Hg$_5$S$_2$Se$_2$Te (space group I-4m2, #119), (100) facet, t$_{film}$ = 8.7 Å by GGA-PBEsol => electron affinity 4.7 eV
Mg14GaSn (space group Amm2) by EV93 => density of states within about 0.4 eV of the Fermi level 0.385 states/eV per atom
Ba$_7$In$_3$O$_2$ (space group P2/m, #10), $\mathrm{La_{Ba}}$ center (site 3 of 4), 1 in every 14 substituted by r²SCAN => lattice constant a 5.367 Å, lattice constant b 5.570 Å, lattice constant c 13.51 Å, mean distance from the doped site to its 2 nearest neighbours 2.407 Å, change in volume per atom -1.570 %
Ca$_2$SiGeO$_6$ (space group Fm-3m, #225) by HSE => shear modulus (Hill average) 149.8 GPa, Young's modulus (Hill average) 367.7 GPa, Poisson's ratio (Hill average) 0.227, longitudinal speed of sound in a polycrystal 9.463 km/s, transverse speed of sound in a polycrystal 5.624 km/s, elastic Debye temperature 869.2 K